Computed values

amorphous ZrSiO4, Fe on Si's site, mean over sites | HSE (remark: this method failed its lab check; a learned potential made the glass) | Hubbard correlation energy U_eff of the center with charge -1 2.23 eV